Simulation summary

otherwise H-covered Ge(001)-2×1, with its top layer of Si, band of the bend of SiH bonded to Cl and two Ge (the higher in wavenumber of 2 such; one mode per cell) at the reacting site before the step Cl* + H* → HCl(g) (with both atoms from the first of two neighbouring top atoms that aren't dimerised (SiH-Cl and SiH-H); each site atom also has an outer H), 2.6 nm² cell by GGA-PBEsol => harmonic wavenumber 710 cm-1
Si (silicon), nitrogen–bismuth complex (N_{i}–Bi_{Si}), charge +1, Cs symmetry, local vibrational mode: the 2nd highest of 3 by PBEsol at r²SCAN's lattice => harmonic wavenumber (64-site cell, one k-point) 757 cm-1
α-cristobalite SiO2(101) slab bearing 4.9 single silanols (≡Si-OH) per square nanometer of surface, band of the bend of OH bonded to Si (the highest in wavenumber of 3 such; one mode per cell) at the reacting site before the step Hf-O-H* + HfCl4 → Hf-O-HfCl3* + HCl (earlier: HfCl4 binds at O-H and loses Cl as HCl, then H2O replaces the grafted group's Cl with OH, releasing HCl (three times)), 1.6 nm² cell by r²SCAN+rVV10 (remark: such values missed their lab check in r2SCAN+rVV10) => harmonic wavenumber 1088 cm-1, harmonic wavenumber with D in place of H 808 cm-1
β-Si3N4(0001) with 6.0 NH2 and 6.0 NH per nm², band of the symmetric N-H stretch of hydrogen-bonded NH2 bonded to Si (one mode per cell) at the reacting site after the step N-H* + Hf(MeCp)2Me(OMe) → N-Hf(MeCp)2(OMe)* + CH4, 1.5 nm² cell by rev-vdW-DF2 (remark: such values missed their lab check in r2SCAN+rVV10; the product may have lower forms) => harmonic wavenumber 3382 cm-1
hydroxylated α-Al2O3(0001) surface with 15.3 bridging OH groups per nm², band of the O-H stretch of weakly hydrogen-bonded OH bonded to two Al (the higher in wavenumber of 2 such; 2 modes per cell) at the reacting site after the step O-H* + MoOCl4 → O-MoOCl3* + HCl, 1.4 nm² cell by GGA-PBEsol (remark: such values missed their lab check in r2SCAN+rVV10; the product may have lower forms) => harmonic wavenumber (intensity-weighted mean) 3530 cm-1
OH/H-terminated GaN(10-10) (one OH on each surface Ga, one H on each surface N), band of the N-H stretch of weakly hydrogen-bonded NH bonded to three Ga (6 modes per cell), 1.0 nm² cell by rev-vdW-DF2 => harmonic wavenumber (intensity-weighted mean) 3232 cm-1
monoclinic hafnium oxide (P2_1/c), silicon–silicon complex (Si_{Hf}–Si_{Hf}), charge -2, C1 symmetry, local vibrational mode: the 2nd highest of 2, mainly a stretch of O-Si by PBEsol at r²SCAN's lattice (remark: its lab check passed, but had no case like this; may lie within the host's longitudinal optical band) => harmonic wavenumber 817 cm-1
HfZrO4 (Pc), Ga on Hf's site next to interstitial H, polar orthorhombic phase, Hf and Zr in alternate (001) planes, charge -2, C1 symmetry, local vibrational mode: the 2nd highest of 3 by r²SCAN (remark: the structure may be metastable in r2SCAN) => harmonic wavenumber 1378 cm-1, harmonic wavenumber (D in place of the defect's H) 991 cm-1
molybdenite (molybdenum disulfide) (P6_3/mmc), hydrogen–oxygen complex (H_{i}–O_{S}), 2H polytype, at the measured lattice, charge +1, C3v symmetry, local vibrational mode: the 2nd highest of 3, a bend or wag of H across its bond to O, 2-fold degenerate by RPBE => harmonic wavenumber 756 cm-1
4H-silicon carbide (P6_3mc), oxygen–hydrogen complex (O_{i}–H_{i}), 4H polytype, charge +1, Cs symmetry, local vibrational mode: the 6th highest of 7, in a phonon gap by r²SCAN (remark: its lab check passed, but had no case like this) => harmonic wavenumber 721 cm-1, harmonic wavenumber (D in place of the defect's H) 702 cm-1, harmonic wavenumber (¹⁸O in place of ¹⁶O at the defect's O) 702 cm-1
GaAs (gallium arsenide), hydrogen in an interstitial position, charge +1, C3v symmetry, local vibrational mode: the highest of 2, mainly a stretch of As-H by RPBE at r²SCAN's lattice (remark: rough, as the stretch pulls hard on its neighbours) => harmonic wavenumber (64-site cell, one k-point) 2055 cm-1